Simulation summary

Q: What does DFT-r2SCAN give for In2Ga9Al in #123?
A: The formation energy per atom is 0.11 eV/atom.

Task: estimate the DFT-r2SCAN result for ErFe6Ga6 in Immm.
Answer: formation energy per atom -0.28 eV/atom

Q: What does DFT-r2SCAN give for Zr3PtAu2Al3 in #189?
A: The formation energy per atom is -0.89 eV/atom.

Q: What does r2SCAN+rVV10 give for La6OsI10 in #2?
A: The formation energy per atom is -1.52 eV/atom.

Q: What does DFT-r2SCAN give for La4RuPd in #15?
A: The formation energy per atom is -0.41 eV/atom.

Q: What does DFT-r2SCAN give for Ca2PdScO6 in #14?
A: The formation energy per atom is -2.41 eV/atom.

Q: What does r2SCAN+rVV10 give for Cs2IrCl6 in #225?
A: The formation energy per atom is -1.55 eV/atom.

Task: estimate the DFT-r2SCAN result for YSc6Hf2 in #187.
Answer: formation energy per atom 0.07 eV/atom

Q: What does DFT-r2SCAN give for RhPt3In2 in #26?
A: The formation energy per atom is -0.42 eV/atom.

Q: What does DFT-r2SCAN give for K3CuO2 in P41212?
A: The formation energy per atom is -1.19 eV/atom.

Q: What does r2SCAN+rVV10 give for CaSn2Bi in #123?
A: The formation energy per atom is -0.40 eV/atom.

Q: What does r2SCAN+rVV10 give for CuHgPaTe3 in #11?
A: The formation energy per atom is -0.51 eV/atom.

Q: What does r2SCAN+rVV10 give for C8H20N14Ni in #2?
A: The formation energy per atom is -0.06 eV/atom.

Task: estimate the DFT-r2SCAN result for Ti4Al in #74.
Answer: formation energy per atom -0.19 eV/atom

Q: What does r2SCAN+rVV10 give for TiVBi in #139?
A: The formation energy per atom is -0.06 eV/atom.

Q: What does r2SCAN+rVV10 give for Ag(BF4)2 in C2/m?
A: The formation energy per atom is -2.58 eV/atom.